baddeleyite-type HfO$_2$, Sc on the Hf site (ScHf), q = +1, S = 1, approximate C1 symmetry by DD-PBE0 on HSE06 geometries (remark: a lower, rearranged state exists) → sum of Hf atomic spin populations -0.06 electrons, sum of O atomic spin populations 2.07 electrons, sum of Sc atomic spin populations -0.02 electrons
HfSiO$_4$ (I4$_1$/amd), N–P defect pair (NO–PSi), q = -1, S = 1/2, approximately C1 symmetry by DD-PBE0 on HSE06 geometries (remark: this charge is never the stable one) → sum of Hf atomic spin populations 0.70 electrons, sum of N atomic spin populations 0.00 electrons, sum of O atomic spin populations 0.26 electrons, sum of P atomic spin populations 0.01 electrons, sum of Si atomic spin populations 0.03 electrons
ordered Hf$_{0.5}$Zr$_{0.5}$O$_2$ (Pc), Sc on the Hf site (ScHf), polar o-phase, alternating Hf and Zr (001) layers, charge state +1, total spin S = 1, near-C1 point symmetry by HSE (remark: a lower, rearranged state exists) → sum of Hf atomic spin populations -0.02 electrons, sum of O atomic spin populations 2.08 electrons, sum of Sc atomic spin populations -0.02 electrons, sum of Zr atomic spin populations -0.04 electrons
monoclinic ZrO$_2$, Hf–N defect pair (HfZr–NO), net charge 0, electron spin 1/2, host O site with 3 bonds to Zr averaging 2.09 Å, symmetry close to C1 by r2SCAN on HSE06 geometries (remark: this charge is never the stable one) → sum of Hf atomic spin populations -0.01 electrons, sum of N atomic spin populations 0.83 electrons, sum of O atomic spin populations 0.18 electrons, sum of Zr atomic spin populations -0.01 electrons